DFT results

Q: What does GGA-PBEsol give for the Heusler AlPd2Hf(110) surface (Fm-3m) (9.0 Å thick)?
A: The density of states within about 0.2 eV of the Fermi energy is 0.559 states/eV per atom.

Task: estimate the BEEF-vdW result for the NbCaO3(11-20) surface (R3c) (8.3 Å thick).
Answer: density of states within about 0.2 eV of the Fermi energy 0.396 states/eV per atom

Task: estimate the GGA-PBEsol result for the (11-20) surface of Cr2GaC (chromium gallium carbide) (R-3m) (5.7 Å thick).
Answer: density of states within about 0.2 eV of the Fermi energy 0.888 states/eV per atom and spin polarization ratio near the Fermi energy 43.03 %

Task: estimate the LDA result for the VB3(001) surface (C2/m) (16.5 Å thick).
Answer: density of states within about 0.2 eV of the Fermi energy 0.380 states/eV per atom

Q: What does optB88-vdW give for MoNb7 (I4/mmm)?
A: The density of states within about 0.2 eV of the Fermi energy is 1.319 states/eV per atom.

Task: estimate the GGA-PBEsol result for the Zn3PtCa(110) surface (Cmcm) (20.5 Å thick).
Answer: density of states within about 0.2 eV of the Fermi energy 0.399 states/eV per atom

Q: What does r²SCAN give for a (11-20) film of Y2PtTe (about 12 Å thick (on the ordered crystal's own axes)) (remark: doubtful: the average over energy may be far from the value at the Fermi level itself, and can even change the other way)?
A: The density of states within about 0.2 eV of the Fermi energy is 0.335 states/eV per atom.

Q: What does MS-PBEl give for a (001) film of NiCuTe (about 12 Å thick (on the ordered crystal's own axes), with Ag for the outermost Cu)?
A: The density of states within about 0.2 eV of the Fermi energy is 0.632 states/eV per atom.

Q: What does HSE06 give for the (110) surface of NbRhAl2 (P4/mmm) (6.2 Å film)?
A: The density of states within about 0.2 eV of the Fermi energy is 0.563 states/eV per atom.

Task: estimate the r²SCAN result for Ti5Zn4Al (P4/mmm).
Answer: density of states within about 0.2 eV of the Fermi energy 0.477 states/eV per atom and spin polarization ratio near the Fermi energy 15.24 %

Task: estimate the SG4 result for NiScC2 (P4/nmm).
Answer: density of states within about 0.2 eV of the Fermi energy 0.426 states/eV per atom

Q: What does HSE06 give for the Cr2W3(001) surface (P4/mmm) (7.6 Å thick)?
A: The density of states within about 0.2 eV of the Fermi energy is 0.853 states/eV per atom.

Q: What does GGA-PBEsol give for a thin (101)-oriented layer of InZn2Hf3 (~12 Å thick ({301} of the parent tetragonal lattice), outermost Zn replaced by Al)?
A: The density of states within about 0.2 eV of the Fermi energy is 1.027 states/eV per atom.

Task: estimate the GGA-PBEsol result for the NiPS(010) surface (P21/c) (10.9 Å thick).
Answer: density of states within about 0.2 eV of the Fermi energy 0.336 states/eV per atom

Q: What does r²SCAN+rVV10 give for a 2D sheet of 1T-chromium ditelluride (P-3m1) (number of layers: 1)?
A: The density of states within about 0.2 eV of the Fermi energy is 0.418 states/eV per atom, the spin polarization ratio near the Fermi energy is 50.36 % and the largest atomic spin magnetic moment is 3.041 μ_B.

Q: What does r²SCAN give for Au2Nb (Cmcm)?
A: The density of states within about 0.2 eV of the Fermi energy is 0.485 states/eV per atom.